DFT results

When P-site Se (Se(P)) in GaAl2PSb2 in Cm (1 out of 6) is calculated with hybrid DFT (HSE06), the calculated largest spacing between adjacent energy levels near the Fermi level is 1.248 eV and the calculated E_LUMO − E_HOMO is 0.000 eV.
When Pb5SSe4 in I4/m is calculated with optB88-vdW, the calculated largest spacing between adjacent energy levels near the Fermi level is 0.421 eV and the calculated E_LUMO − E_HOMO is 0.421 eV.
When N-site As (As(N)) in Ba3ZnN2O in P4/mmm (1 out of 8) is calculated with GW (G0W0@r2SCAN), the calculated largest spacing between adjacent energy levels near the Fermi level is 1.092 eV and the calculated E_LUMO − E_HOMO is 1.092 eV.
We ran RS-DDH on N-site As (As(N)) (next to 2 Sc and 3 Y) in yttrium scandium nitride (YSc2N3) in Cmcm (1 out of 18) and found that its calculated largest spacing between adjacent energy levels near the Fermi level is 2.171 eV and its calculated E_LUMO − E_HOMO is 2.171 eV.
We ran rSCAN on Sb-site Te (Te(Sb)) (site 1 of 2) in Al5PSb2As2 in P1 (1 out of 6) and found that its calculated largest spacing between adjacent energy levels near the Fermi level is 1.173 eV and its calculated E_LUMO − E_HOMO is 0.000 eV.
We ran DFT (r2SCAN) on a neutral Ba interstitial in BaRhBiO6 in P312 (27-atom cell) and found that its calculated largest spacing between adjacent energy levels near the Fermi level is 0.777 eV and its calculated E_LUMO − E_HOMO is 0.000 eV.
We ran hybrid DFT (HSE06) on Cd-site Ag (Ag(Cd)) (site 2 of 2) in cadmium zinc sulfide (CdZn2S3) in Cm (1 out of 6) and found that its calculated largest spacing between adjacent energy levels near the Fermi level is 2.074 eV, its calculated E_LUMO − E_HOMO is 0.244 eV and its maximum site-projected spin moment is 0.193 μ_B.
When a neutral native Ag interstitial (Ag(i)) in FrAgGeF6 in P312 (simulation box of 27 atoms) is calculated with r2SCANh, the calculated largest spacing between adjacent energy levels near the Fermi level is 2.200 eV, the calculated E_LUMO − E_HOMO is 0.775 eV, the total spin magnetic moment of the cell is 0.998 μ_B and the maximum site-projected spin moment is 0.314 μ_B.
When vanadium-site Pd (Pd(V)) (site 2 of 4) in strontium vanadium oxide (SrV4O10) in P-1 (1 out of 8) is calculated with hybrid DFT (HSE06) (remark: doubtful), the calculated largest spacing between adjacent energy levels near the Fermi level is 1.767 eV.
When a neutral F interstitial in Cs5Br3I2 in C2/m (30-atom cell) is calculated with HISS (remark: doubtful: the k-mesh, or the interpolation on it, may be too coarse), the calculated largest spacing between adjacent energy levels near the Fermi level is 5.170 eV.
When O-site C (C(O)) (3-fold site) in orthorhombic CaZrO3 (1 out of 24) is calculated with HISS, the calculated largest spacing between adjacent energy levels near the Fermi level is 2.664 eV, the calculated E_LUMO − E_HOMO is 2.664 eV, the total spin magnetic moment of the cell is 2 μ_B and the maximum site-projected spin moment is 1.210 μ_B.
We ran DFT (PBEsol) on neutral antisite Zn on the In sublattice (Zn(In)) (site 1 of 2) in zinc indium tin oxide (ZnIn2SnO6) in R3 (simulation box of 40 atoms) and found that its calculated largest spacing between adjacent energy levels near the Fermi level is 1.142 eV and its calculated E_LUMO − E_HOMO is 0.000 eV.